First-principles data

crystal, space group, experiment, functional, result
triclinic GaVO₃(OH)₂, "P1̄, #2", -, r2SCAN+rVV10, density 3.52 g/cm³; energy above competing phases 49 meV/atom; cohesive energy 4.89 eV/atom
YCr4C4, P42/nmc, -, r2SCAN, density 6.13 g/cm³; energy above competing phases 326 meV/atom; cohesive energy 5.25 eV/atom; states at Fermi level 0.32 per eV per atom
trigonal Na₂Ba₃HgAs₂S₂, "P3̄m1, #164", -, r2SCAN, density 4.59 g/cm³; energy above competing phases 27 meV/atom; cohesive energy 3.43 eV/atom
Li3Ta6W2Ir8Al5Sn3, R3m, -, r2SCAN, density 12.78 g/cm³; energy above competing phases 86 meV/atom; cohesive energy 6.28 eV/atom
triclinic CaLa₁₅ThIr₁₅O₄₈, "P1, #1", -, r2SCANh, density 9.79 g/cm³
cubic Sc₂Ge₂O₇, "Fd3̄m, #227", -, r2SCAN, density 5.20 g/cm³; energy above competing phases -8 meV/atom; cohesive energy 6.02 eV/atom
monoclinic Ni₁₀Ir₅OsTe₃₂, "C2, #5", -, r2SCAN, density 8.26 g/cm³; energy above competing phases 19 meV/atom; cohesive energy 3.63 eV/atom; states at Fermi level 0.35 per eV per atom
orthorhombic K₂PdS, "Cmcm, #63", -, r2SCAN, density 3.64 g/cm³; energy above competing phases 61 meV/atom; cohesive energy 3.07 eV/atom
tetragonal Ba₂RhH₆, "I4/mmm, #139", -, r2SCAN, density 4.93 g/cm³; energy above competing phases 24 meV/atom; cohesive energy 3.24 eV/atom; states at Fermi level 0.08 per eV per atom
Li7BiS2, C2/m, -, r2SCAN+rVV10, density 3.16 g/cm³; energy above competing phases 78 meV/atom; cohesive energy 3.08 eV/atom
triclinic Nb₂Mo₇RuB₁₀, "P1, #1", -, r2SCAN, density 8.48 g/cm³; energy above competing phases 38 meV/atom; cohesive energy 6.57 eV/atom; states at Fermi level 0.37 per eV per atom
cubic TaRuAs, "F4̄3m, #216", -, r2SCAN, density 11.36 g/cm³; energy above competing phases -27 meV/atom; cohesive energy 6.21 eV/atom
tetragonal CaPt₂Ga₂, "I4/mmm, #139", -, r2SCAN, density 10.30 g/cm³; energy above competing phases 66 meV/atom; cohesive energy 4.71 eV/atom; states at Fermi level 0.33 per eV per atom
orthorhombic RuTaO₄, "P2₁2₁2, #18", -, r2SCAN, density 8.68 g/cm³; energy above competing phases 64 meV/atom; cohesive energy 6.46 eV/atom
tetragonal ScTaC₂, "I4₁/amd, #141", -, r2SCAN, density 8.94 g/cm³; energy above competing phases 19 meV/atom; cohesive energy 7.61 eV/atom; states at Fermi level 0.12 per eV per atom
tetragonal YNiSb₂, "P4/nmm, #129", -, r2SCAN+U, density 7.29 g/cm³; states at Fermi level 0.46 per eV per atom
Bi4Sb3Te, Pm, -, r2SCAN+rVV10, density 8.47 g/cm³; energy above competing phases 53 meV/atom; cohesive energy 2.65 eV/atom; states at Fermi level 0.51 per eV per atom
orthorhombic Ta₂WAu, "Cmme, #67", -, r2SCAN, density 17.88 g/cm³; energy above competing phases 107 meV/atom; cohesive energy 6.87 eV/atom; states at Fermi level 0.66 per eV per atom
triclinic Sr₁₆AcBi₇Sc₇PaO₄₈, "P1, #1", -, HSE06, density 6.50 g/cm³; energy above competing phases 13 meV/atom
hexagonal Re₃C₂, "P6₃/mmc, #194", -, r2SCAN, density 17.76 g/cm³; energy above competing phases 78 meV/atom; cohesive energy 7.57 eV/atom; states at Fermi level 0.26 per eV per atom
tetragonal Ti₃Cu₂ZnGa₆, "I4/mmm, #139", -, r2SCAN+rVV10, density 7.21 g/cm³; energy above competing phases 85 meV/atom; cohesive energy 3.92 eV/atom; states at Fermi level 0.49 per eV per atom
Mg4Ti3N6, R3, -, r2SCAN, density 3.90 g/cm³; energy above competing phases 71 meV/atom; cohesive energy 5.19 eV/atom
LiSr2Zn2GaN4, C2/m, -, r2SCAN, density 5.54 g/cm³; energy above competing phases 45 meV/atom; cohesive energy 3.57 eV/atom
monoclinic Sc₃Ti₄ReN₈, "Cm, #8", -, r2SCAN, density 6.41 g/cm³; cohesive energy 6.56 eV/atom; states at Fermi level 0.24 per eV per atom
tetragonal Rh₂CuAuZn₂Ge, "I4mm, #107", -, r2SCAN, density 11.51 g/cm³; energy above competing phases 60 meV/atom; cohesive energy 3.91 eV/atom; states at Fermi level 0.37 per eV per atom
tetragonal Co₅Pt₄, "P4/mmm, #123", -, r2SCAN, density 15.15 g/cm³; energy above competing phases 15 meV/atom; cohesive energy 5.27 eV/atom; states at Fermi level 0.74 per eV per atom
tetragonal ScTaN, "P4/nmm, #129", -, r2SCAN, density 9.69 g/cm³; energy above competing phases 36 meV/atom; cohesive energy 7.01 eV/atom; states at Fermi level 0.45 per eV per atom
dhcp La, "P6₃/mmc, #194", "density 6.15 g/cm³ (at STP), cohesive energy 431 kJ/mol (heat of atomisation)", r2SCAN+rVV10, density 6.30 g/cm³; cohesive energy 4.24 eV/atom; states at Fermi level 1.391 per eV per atom
orthorhombic Mn₂Co₃Ge, "Cmmm, #65", -, r2SCAN, density 8.55 g/cm³; energy above competing phases 59 meV/atom; cohesive energy 4.27 eV/atom; states at Fermi level 0.52 per eV per atom
Ni10Pt9H2, R-3m, -, r2SCAN, density 15.27 g/cm³; cohesive energy 4.95 eV/atom; states at Fermi level 0.614 per eV per atom
ThFe2SiC, Cmcm, -, r2SCAN, density 8.56 g/cm³; energy above competing phases -34 meV/atom; cohesive energy 5.94 eV/atom; states at Fermi level 0.14 per eV per atom
cubic Mg₃Ni₂₀B₆, "Fm3̄m, #225", -, r2SCAN, density 7.60 g/cm³; energy above competing phases -10 meV/atom; cohesive energy 4.96 eV/atom; states at Fermi level 0.46 per eV per atom